monoclinic BaSrCd$_{4}$As$_{4}$ (C2/m, No. 12); DFT (LDA) (remark: doubtful: it includes the strain energy of another functional's geometry); energy of mixing from BaCd2As2 and SrCd2As2 in the P-3m1 structure 4.766 meV/atom